First-principles data

Calculations on SrCuZn2Ga (Imm2) with PET-MAD-S 1.6 (machine-learned potential) yield a volume of 19.3 Å³/atom. With PBEsol, we obtain for Al₂HgZnSr (Cmcm) a density of states within about 0.4 eV of the Fermi level of 0.369 states/eV per atom, a shear modulus (Hill average) of 37.22 GPa, a Young's modulus (Hill average) of 93.23 GPa, a highest zone-centre vibration of the computed cell of 264.0 cm⁻¹, an energy of mixing from SrZn2Al2 and SrHg2Al2 in the I4/mmm structure of -9.072 meV/atom and a Poisson's ratio (Hill average) of 0.253.